Simulation summary

Compound & Space group & System & Method & Remark & γ_surf [J/m2] \\
\hline
Ni5Si2(0 1 0) surface & Cccm & slab thickness = 11.0 Å & r²SCAN & - & 2.30 \\
BaMgO2(0 0 1) surface & Pnma & slab thickness = 12.0 Å & GGA-PBEsol & - & 0.85 \\
SrCaRhGa(11-20) surface & R3m & slab thickness = 4.3 Å & HSE & doubtful: it includes the strain energy of another functional's geometry & 0.60 \\
La2Pd2Te(1 0 0) surface & P4/mbm & slab thickness = 7.8 Å & GGA-PBEsol & - & 1.11 \\
K5AuCl4 & C2/m & (010) surface, 8.9 Å film & r2SCAN+rVV10 & - & 0.34 \\
RuIr3 & P4/mmm & (110) surface, 7.6 Å film & LDA & doubtful: it includes the strain energy of another functional's geometry & 4.00 \\
La2ZnPtO6(11-20) surface & R-3 & slab thickness = 8.5 Å & WC & doubtful: it includes the strain energy of another functional's geometry & 1.40 \\
holmium dodecaboride (HoB12) & Fm-3m & (0 0 1) surface, slab thickness = 7.4 Å & LDA+U+SOC & doubtful: it includes the strain energy of another functional's geometry & 3.85 \\
CaYO2Cl(0 1 0) surface & C2/m & slab thickness = 5.9 Å & SevenNet-l3i5 (machine-learned potential) & - & 0.72 \\
TiTa(1 0 0) surface & Cmmm & slab thickness = 9.3 Å & PET-OMat-S (machine-learned potential) & - & 1.85 \\
AcOH & R-3m & (10-10) surface, 7.2 Å film & MACE-MPA-0 (machine-learned potential) & - & 0.91 \\
InGaS2 & P21/m & (010) surface, 9.2 Å film & PET-OMAD-S (machine-learned potential) & - & 0.30 \\
BaRuV2O8(10-10) surface & P-3m1 & slab thickness = 9.5 Å & r²SCAN & - & 1.36 \\
ordered Hf0.5Zr2.5Ru2(1 1 0) surface & P4/mmm & slab thickness = 6.9 Å & GGA-PBEsol & - & 2.14 \\
RaAg2SnS4 & I222 & (010) surface, 14.5 Å film & r²SCAN & - & 0.29 \\
Pd8Si2P(1 1 0) surface & C2/m & slab thickness = 7.7 Å & BLYP & doubtful: it includes the strain energy of another functional's geometry & 0.87 \\
Ba2ThS6 & P42/nmc & (100) surface, 10.9 Å film & r²SCAN & - & 0.50 \\
Mg2PdAl(0001) surface & P6_3/mmc & slab thickness = 4.3 Å & HSE & doubtful: it includes the strain energy of another functional's geometry & 0.86 \\
AgBiSF2(1 0 0) surface & Cmcm & slab thickness = 5.7 Å & HSE & - & 0.30 \\
BaMn3As3(0001) surface & P6_3/m & slab thickness = 4.1 Å & MACE-MPA-0 (machine-learned potential) & - & 0.78 \\
IrB & Pnma & (010) surface, 3.8 Å film & GGA-PBEsol & - & 2.45 \\
LaScNi2Sn2(10-10) surface & P-3m1 & slab thickness = 3.8 Å & r²SCAN & - & 1.55 \\
FeCo5(1 1 0) surface & P4/mmm & slab thickness = 6.9 Å & rev-vdW-DF2 & doubtful: it includes the strain energy of another functional's geometry & 2.86 \\
AgZnTe2(1 1 0) surface & I-42d & slab thickness = 8.8 Å & HSE & doubtful: it includes the strain energy of another functional's geometry & 0.25 \\